Calculated properties

r2SCAN+rVV10 predicts that an unsupported 2-cation-layer (111) slab cleaved from ferroelectric o-HfO2 (Pca21) (polar axis ∥ c, 4 (O → 2 F)/45 Å² on each face, +/− faces defined by as-cut P) (remark: not checked against measurements; the film left that phase as it relaxed, and what it became depends on the search; the phase may yet survive in DFT) has a mean bond distance from O to its 3 nearest-neighbor cations at the surface the polarization points away from of 2.08 angstrom, a mean atoms-in-molecules (AIM) charge per O atom bonded to 3 cations at the negative (P−) polar face of -1.25 e, a mean bond distance from O to its 4 nearest-neighbor cations at the surface the polarization points away from of 2.24 angstrom and a mean atoms-in-molecules (AIM) charge per O atom bonded to 4 cations at the negative (P−) polar face of -1.31 e. r2SCAN+rVV10 gives an unsupported 3-cation-layer (111) slab cleaved from ferroelectric o-Hf0.5Zr0.5O2 (Pca21) (both faces modified, each with 4 × (2 F replacing one O) per 45 Å² cell, Hf and Zr occupying alternate planes, polar along c) (remark: not checked against measurements; it may have no barrier to the lower form; only metastable) a mean bond distance from O to its 3 nearest-neighbor cations at the surface the polarization points away from of 2.07 angstrom, a mean atoms-in-molecules (AIM) charge per O atom bonded to 3 cations at the negative (P−) polar face of -1.30 e, a mean bond distance from O to its 4 nearest-neighbor cations at the surface the polarization points away from of 2.26 angstrom and a mean atoms-in-molecules (AIM) charge per O atom bonded to 4 cations at the negative (P−) polar face of -1.35 e.